DFT results

1. F3P [Ama2, No. 40], under 0.5 GPa pressure: r2SCAN+D3(BJ) crystal density 2.257 g/cc, average distance from each atom to its closest neighbor 1.581 Å, shortest bond length from P to its first coordination sphere 1.580 Å, maximum first-shell P–neighbour separation r_max 1.584 Å
2. In5AgS8 [F-43m]: r²SCAN crystal density 4.836 g/cc, average distance from each atom to its closest neighbor 2.529 Å, lattice constant a 10.88 Å, average distance d_avg from In to the 4 nearest atoms 2.590 Å; vs expt.: In5AgS8 (spinel, Fd-3m): density = 4.85 g/cm³ (experimental, not X-ray)
3. AgCaPSr [F-43m, No. 216]: HSE crystal density 4.375 g/cc, average distance from each atom to its closest neighbor 3.203 Å, lattice constant a 7.396 Å, avg. NN distance at the P site (8 neighbors) 3.203 Å
4. SnMoTe4 [P-6m2]: r2SCAN+rVV10 crystal density 7.057 g/cc, average distance from each atom to its closest neighbor 2.882 Å, lattice constant a 3.641 Å, length of lattice vector c 14.86 Å, avg. NN distance at the Sn site (6 neighbors) 3.024 Å
5. AlBGa3Sb5 [R3m, No. 160]: r²SCAN crystal density 5.294 g/cc, average distance from each atom to its closest neighbor 2.544 Å, lattice constant a 4.224 Å, length of lattice vector c 52.10 Å, average Sb-site bond length (first coordination sphere) 2.589 Å
6. Ba2Cu2HfSe4S [Cm]: r²SCAN crystal density 6.261 g/cc, average distance from each atom to its closest neighbor 2.562 Å, lattice constant a 14.06 Å, unit-cell parameter b 4.077 Å, length of lattice vector c 9.552 Å, conventional unit-cell parameter β 116.0 degrees
7. NbS3TeZr [P3m1, No. 156]: r2SCAN+rVV10 crystal density 4.859 g/cc, average distance from each atom to its closest neighbor 2.578 Å, lattice constant a 3.585 Å, length of lattice vector c 12.52 Å, avg. NN distance at the Nb site (6 neighbors) 2.521 Å
8. LaY3Rh4 [Cm]: r²SCAN crystal density 7.834 g/cc, average distance from each atom to its closest neighbor 2.830 Å, lattice constant a 7.709 Å, unit-cell parameter b 8.338 Å, length of lattice vector c 5.725 Å, conventional unit-cell parameter β 109.7 degrees
9. Au3Al2GaSe6 [C2/m]: GGA-PBEsol crystal density 7.208 g/cc, average distance from each atom to its closest neighbor 2.434 Å, lattice constant a 6.501 Å, unit-cell parameter b 11.25 Å, length of lattice vector c 7.790 Å, conventional unit-cell parameter β 106.0 degrees
10. Al2Ga4InP4Sb3 [Cm, No. 8]: HSE crystal density 4.546 g/cc, average distance from each atom to its closest neighbor 2.443 Å, lattice constant a 13.67 Å, unit-cell parameter b 4.097 Å, length of lattice vector c 12.27 Å, conventional unit-cell parameter β 95.47 degrees
11. GeHgSb2 [R-3m, No. 166]: r²SCAN crystal density 8.436 g/cc, average distance from each atom to its closest neighbor 2.902 Å, lattice constant a 4.092 Å, length of lattice vector c 21.04 Å, avg. NN distance at the Hg site (6 neighbors) 3.029 Å
12. BeCdO2 [Pmc21, No. 26]: r²SCAN crystal density 6.023 g/cc, average distance from each atom to its closest neighbor 1.793 Å, lattice constant a 2.989 Å, unit-cell parameter b 5.599 Å, length of lattice vector c 5.055 Å, minimum Cd–neighbor distance d_min 2.187 Å